Computed values

DFT (r2SCAN) predicts that Sr2Ag3Sn in Cm has an average QTAIM atomic volume of Sr of 20.6 Å3, an average QTAIM atomic volume of Ag of 28.3 Å3 and an average QTAIM atomic volume of Sn of 33.5 Å3.

DFT (r2SCAN) gives Y3Ru2Al9 in Immm, No. 71 an average QTAIM atomic volume of Y of 15.8 Å3, an average QTAIM atomic volume of Ru of 29.4 Å3 and an average QTAIM atomic volume of Al of 16.6 Å3.

DFT (r2SCAN) gives MoNiP8 in P-31c, No. 163 an average QTAIM atomic volume of Mo of 13.9 Å3, an average QTAIM atomic volume of Ni of 10.6 Å3 and an average QTAIM atomic volume of P of 15.4 Å3.

r2SCAN+rVV10 gives TlSrPO4 in P21/m an average QTAIM atomic volume of Tl of 31.5 Å3, an average QTAIM atomic volume of Sr of 17.1 Å3, an average QTAIM atomic volume of P of 2.8 Å3 and an average QTAIM atomic volume of O of 16.4 Å3.

r2SCAN+rVV10 gives CrPSe3 in Pnma, No. 62 an average QTAIM atomic volume of Cr of 10.5 Å3, an average QTAIM atomic volume of P of 20.1 Å3 and an average QTAIM atomic volume of Se of 27.0 Å3.

DFT (r2SCAN) predicts that Zr2CuIn in P4/mmm, No. 123 has an average QTAIM atomic volume of Zr of 17.0 Å3, an average QTAIM atomic volume of Cu of 18.9 Å3 and an average QTAIM atomic volume of In of 25.0 Å3.

r2SCAN+rVV10 predicts that Na2LiHgCl5 in Cmc21 has an average QTAIM atomic volume of Na of 10.1 Å3, an average QTAIM atomic volume of Li of 3.5 Å3, an average QTAIM atomic volume of Hg of 19.4 Å3 and an average QTAIM atomic volume of Cl of 31.7 Å3.

r2SCAN+rVV10 gives Rb2PdBr3Cl in Amm2, No. 38 an average QTAIM atomic volume of Rb of 27.4 Å3, an average QTAIM atomic volume of Pd of 23.7 Å3, an average QTAIM atomic volume of Br of 37.9 Å3 and an average QTAIM atomic volume of Cl of 31.8 Å3.

DFT (r2SCAN) predicts that Ti2MnIr2AuAl2 in P-4m2, No. 115 has an average QTAIM atomic volume of Ti of 9.0 Å3, an average QTAIM atomic volume of Mn of 14.4 Å3, an average QTAIM atomic volume of Ir of 24.7 Å3, an average QTAIM atomic volume of Au of 20.8 Å3 and an average QTAIM atomic volume of Al of 5.8 Å3.

r2SCAN+U predicts that Na2NiO2 in Cmc2_1, No. 36 has an average QTAIM atomic volume of Na of 8.2 Å3, an average QTAIM atomic volume of Ni of 13.1 Å3 and an average QTAIM atomic volume of O of 14.3 Å3.

DFT (r2SCAN) predicts that RuRh4Ga5 in P4/mmm, No. 123 has an average QTAIM atomic volume of Ru of 16.0 Å3, an average QTAIM atomic volume of Rh of 16.3 Å3 and an average QTAIM atomic volume of Ga of 10.8 Å3.

DFT (r2SCAN) gives Ca2Pd3PtGa4 in P-4m2 an average QTAIM atomic volume of Ca of 13.8 Å3, an average QTAIM atomic volume of Pd of 22.9 Å3, an average QTAIM atomic volume of Pt of 24.2 Å3 and an average QTAIM atomic volume of Ga of 16.4 Å3.

DFT (r2SCAN) predicts that Zr2FeSb in P21/m has an average QTAIM atomic volume of Zr of 16.3 Å3, an average QTAIM atomic volume of Fe of 19.9 Å3 and an average QTAIM atomic volume of Sb of 28.9 Å3.

DFT (r2SCAN) gives YPd5As2 in Immm, No. 71 an average QTAIM atomic volume of Y of 16.1 Å3, an average QTAIM atomic volume of Pd of 17.7 Å3 and an average QTAIM atomic volume of As of 16.8 Å3.

r2SCAN+U gives tetragonal Sr2NiWO6 an average QTAIM atomic volume of Sr of 15.7 Å3, an average QTAIM atomic volume of Ni of 8.5 Å3, an average QTAIM atomic volume of W of 8.3 Å3 and an average QTAIM atomic volume of O of 12.5 Å3.

DFT (r2SCAN) predicts that Pt6Zn5Si in Immm, No. 71 has an average QTAIM atomic volume of Pt of 18.2 Å3, an average QTAIM atomic volume of Zn of 10.3 Å3 and an average QTAIM atomic volume of Si of 8.8 Å3.

DFT (r2SCAN) gives FePSe in P2_1/c, No. 14 an average QTAIM atomic volume of Fe of 9.9 Å3, an average QTAIM atomic volume of P of 15.6 Å3 and an average QTAIM atomic volume of Se of 17.8 Å3.

DFT (r2SCAN) gives Co2RhIr in I-4m2 an average QTAIM atomic volume of Co of 10.0 Å3, an average QTAIM atomic volume of Rh of 14.0 Å3 and an average QTAIM atomic volume of Ir of 16.2 Å3.

DFT (r2SCAN) predicts that Ac2PtN2 in I4/mmm, No. 139 has an average QTAIM atomic volume of Pt of 24.8 Å3, an average QTAIM atomic volume of Ac of 22.2 Å3 and an average QTAIM atomic volume of N of 14.5 Å3.

DFT (r2SCAN) predicts that Cs2H2P2O7 in C2/c, No. 15 has an average QTAIM atomic volume of Cs of 35.8 Å3, an average QTAIM atomic volume of H of 1.3 Å3, an average QTAIM atomic volume of P of 3.0 Å3 and an average QTAIM atomic volume of O of 17.9 Å3.

DFT (r2SCAN) predicts that AlB2-type YB2 in P6/mmm has an average QTAIM atomic volume of Y of 13.4 Å3 and an average QTAIM atomic volume of B of 11.5 Å3.

DFT (r2SCAN) predicts that VMo2Si in P4_2/mmc, No. 131 has an average QTAIM atomic volume of V of 10.7 Å3, an average QTAIM atomic volume of Mo of 15.0 Å3 and an average QTAIM atomic volume of Si of 15.3 Å3.

DFT (r2SCAN) predicts that LaAg10Zn2 in Fmmm has an average QTAIM atomic volume of La of 22.8 Å3, an average QTAIM atomic volume of Ag of 18.9 Å3 and an average QTAIM atomic volume of Zn of 14.1 Å3.

DFT (r2SCAN) predicts that Ti2NiRu in P4/mmm has an average QTAIM atomic volume of Ti of 9.6 Å3, an average QTAIM atomic volume of Ni of 16.5 Å3 and an average QTAIM atomic volume of Ru of 20.0 Å3.

DFT (r2SCAN) gives Cr2RhIr in Pmm2, No. 25 an average QTAIM atomic volume of Cr of 9.8 Å3, an average QTAIM atomic volume of Rh of 16.2 Å3 and an average QTAIM atomic volume of Ir of 18.2 Å3.

DFT (r2SCAN) gives TaMoFe4 in F-43m, No. 216 an average QTAIM atomic volume of Ta of 14.7 Å3, an average QTAIM atomic volume of Mo of 16.3 Å3 and an average QTAIM atomic volume of Fe of 12.1 Å3.

DFT (r2SCAN) predicts that TiPdCu4 in F-43m has an average QTAIM atomic volume of Ti of 10.4 Å3, an average QTAIM atomic volume of Pd of 17.9 Å3 and an average QTAIM atomic volume of Cu of 12.0 Å3.

r2SCAN+U gives CoPdRh2O6 in Cmmm, No. 65 an average QTAIM atomic volume of Co of 10.0 Å3, an average QTAIM atomic volume of Pd of 14.7 Å3, an average QTAIM atomic volume of Rh of 11.3 Å3 and an average QTAIM atomic volume of O of 10.3 Å3.

DFT (r2SCAN) gives Y4IrIn3 in P4/mmm, No. 123 an average QTAIM atomic volume of Y of 17.3 Å3, an average QTAIM atomic volume of Ir of 29.2 Å3 and an average QTAIM atomic volume of In of 33.7 Å3.

DFT (r2SCAN) gives Pd6PtIn in C2/m, No. 12 an average QTAIM atomic volume of Pd of 15.4 Å3, an average QTAIM atomic volume of Pt of 17.2 Å3 and an average QTAIM atomic volume of In of 14.2 Å3.

r2SCAN+rVV10 predicts that Sc2At3 in C2/m, No. 12 has an average QTAIM atomic volume of Sc of 18.1 Å3 and an average QTAIM atomic volume of At of 49.0 Å3.

DFT (r2SCAN) gives NaMnAs in P4/nmm, No. 129 an average QTAIM atomic volume of Na of 10.1 Å3, an average QTAIM atomic volume of Mn of 14.3 Å3 and an average QTAIM atomic volume of As of 37.0 Å3.